{"compound": "BaNb₂O₈Sr₂", "space_group": "R3m, No. 160", "method": "PBEsol", "electron effective mass [m0]": 0.43}
{"compound": "CuFrO₂", "space_group": "Cmcm, No. 63", "method": "HSE06", "enthalpy of formation [eV per atom]": -0.89}
{"compound": "F₆HgNi", "space_group": "R3̄, No. 148", "method": "PBEsol", "calculated largest gap near E_F [eV]": 1.181, "calculated ε(lowest unoccupied) − ε(highest occupied) [eV]": 1.181}
{"compound": "HfTiS4", "space_group": "C2/m", "system": "sheet, 3 layers", "method": "r2SCAN+D3(BJ)", "energy of cleavage [J m⁻²]": 0.39}
{"compound": "AlAu₃Mn₂", "space_group": "P4mm, No. 99", "system": "V_Al⁰, 24-atom cell", "method": "HSE06", "electronic DOS in a window of about ±0.4 eV centered on the Fermi energy [states/eV per atom]": 0.229, "spin polarisation near the Fermi level [%]": 5.73, "total spin magnetic moment of the cell [μB]": 35.13, "maximum site-projected spin moment [μB]": 4.479}
{"compound": "Co₂Ni₂Pt", "space_group": "R3̄m, No. 166", "method": "PBEsol", "remark": "without LO-TO splitting", "highest-frequency Γ mode without LO–TO splitting [1/cm]": 294}
{"compound": "AgIn₄", "space_group": "I4/mmm, No. 139", "system": "V_In⁰ (next to 4 Ag and 8 In), 25-atom cell, Ag-rich", "method": "LDA", "remark": "doubtful: it includes the strain energy of another functional's geometry", "formation energy E_f [eV]": 0.85}
{"compound": "uranium boron carbide", "space_group": "Cmcm, No. 63", "system": "V_B⁰, 24-atom cell, from the pure elements", "method": "r2SCAN", "formation energy E_f [eV]": 2.92}
{"compound": "Al₇As₂P₄Sb", "space_group": "P1, No. 1", "method": "PET-MAD-S 1.6 (machine-learned potential)", "enthalpy of formation [eV per atom]": -0.60}
{"compound": "CdS₃Zn₂", "space_group": "Imm2, No. 44", "system": "In_Cd, 1 in 5", "method": "r2SCAN+D3(BJ)", "substitutional energy [eV]": 1.42}
{"compound": "Cu₂Se₂SiTe₂Zn", "space_group": "C2, No. 5", "method": "PBEsol", "calculated largest gap near E_F [eV]": 0.349, "calculated ε(lowest unoccupied) − ε(highest occupied) [eV]": 0.349}
{"compound": "(001)-oriented Al₅PRu₆ surface", "space_group": "Immm, No. 71", "system": "18.8 Å film", "method": "HSE12s", "remark": "doubtful: it includes the strain energy of another functional's geometry", "surface energy per unit area [J m⁻²]": 2.64}
{"compound": "palmierite-type Ba₃Nb₂O₈", "system": "Hf_Nb, 1 in 4", "method": "rVV10", "remark": "doubtful: it includes the strain energy of another functional's geometry", "substitutional energy [eV]": 1.09}
{"compound": "SnZr₂", "space_group": "I4/mcm, No. 140", "system": "V_Sn⁰, 24-atom cell", "method": "LDA", "electronic DOS in a window of about ±0.4 eV centered on the Fermi energy [states/eV per atom]": 0.770}
{"compound": "CaFe₄Si₄Zr", "space_group": "P4/mmm, No. 123", "system": "Zr_Fe⁰, 40-atom cell", "method": "r2SCAN", "remark": "doubtful: the cell isn't fully relaxed", "electronic DOS in a window of about ±0.4 eV centered on the Fermi energy [states/eV per atom]": 0.471, "spin polarisation near the Fermi level [%]": -11.02, "total spin magnetic moment of the cell [μB]": 34.7, "maximum site-projected spin moment [μB]": 2.558}
{"compound": "Fe₃NiPt₂", "space_group": "C2/m, No. 12", "method": "LDA+SOC", "net magnetic moment μ [μB per atom]": 1.55}
{"compound": "I₃Ni", "space_group": "R3̄, No. 148", "method": "LDA", "remark": "doubtful: it includes the strain energy of another functional's geometry", "enthalpy of formation [eV per atom]": -0.42}
{"compound": "AlCu₉In₂", "space_group": "Immm, No. 71", "method": "r2SCAN", "electronic DOS in a window of about ±0.4 eV centered on the Fermi energy [states/eV per atom]": 0.254, "alloy formation enthalpy from the Fm3̄m parent compounds Cu₃Al and Cu₃In [meV/atom]": -0.717}
{"compound": "ordered Sn₀.₂₅Ge₀.₇₅O₂", "space_group": "P2/m, No. 10", "system": "V_Ge⁰ (site 1 of 2), 48-atom cell", "method": "revPBE0", "calculated ε(lowest unoccupied) − ε(highest occupied) [eV]": 1.084, "total spin magnetic moment of the cell [μB]": 4, "maximum site-projected spin moment [μB]": 0.820}
{"compound": "N₃TiZr₂", "space_group": "P6̄2c, No. 190", "method": "r2SCAN", "enthalpy of formation [eV per atom]": -1.59}
{"compound": "(100)-oriented ordered ZnS₀.₂₅Te₀.₇₅ surface", "space_group": "I4̄2m, No. 121", "system": "11.8 Å film", "method": "r2SCAN", "surface energy per unit area [J m⁻²]": 0.71}
{"compound": "InSiTe₃", "system": "Ge_In in a sheet, 1 in 6", "method": "PBEsol", "substitutional energy [eV]": 0.85}
{"compound": "(100)-oriented LuPd₂Si surface", "space_group": "Pnma, No. 62", "system": "3.6 Å film", "method": "r2SCAN", "surface energy per unit area [J m⁻²]": 1.69}
{"compound": "AsSb₃Te₃", "space_group": "C2/m, No. 12", "system": "V_Sb⁰ (site 1 of 3), 42-atom cell, from the pure elements", "method": "rVV10", "formation energy E_f [eV]": 1.50}
{"compound": "kesterite-type copper zinc tin selenide", "system": "Cr_Cu (site 1 of 2), 1 in 8", "method": "HSE06", "remark": "doubtful: it includes the strain energy of another functional's geometry", "substitutional energy [eV]": 0.29}
{"compound": "sodium metathioantimonite", "system": "(001)-cut slab, about 11 Å thick", "method": "HSE06", "electron affinity [eV]": 4.01}
{"compound": "TeZr₂", "space_group": "C2/m, No. 12", "method": "r2SCAN", "electronic DOS in a window of about ±0.4 eV centered on the Fermi energy [states/eV per atom]": 0.735}
{"compound": "silicon diarsenide", "system": "V_Si⁰ (site 2 of 2) in a sheet, 48-atom cell", "method": "HSE06", "VBM depth below vacuum [eV]": 5.74}
{"compound": "rh-indium sesquioxide", "system": "Y_In, 1 in 12", "method": "HSE06", "calculated largest gap near E_F [eV]": 3.009, "calculated ε(lowest unoccupied) − ε(highest occupied) [eV]": 3.009, "lab value": "undoped In2O3 (corundum (α), R-3c): optical gap 3.7 eV"}
{"compound": "BaGa₄Pd₂Pt", "space_group": "R3̄m, No. 166", "system": "Nᵢ⁰, 32-atom cell", "method": "SG4", "electronic DOS in a window of about ±0.4 eV centered on the Fermi energy [states/eV per atom]": 0.379}
{"compound": "C₆Ge₂Si₃Sn", "space_group": "P1, No. 1", "method": "PBEsol", "enthalpy of formation [eV per atom]": 0.49}
{"compound": "(100)-oriented α-sodium monouranate surface", "system": "5.7 Å film", "method": "HISS+SOC", "remark": "doubtful: the k-points may have missed a band edge, or a crossing of bands", "calculated energy gap [eV]": 4.75}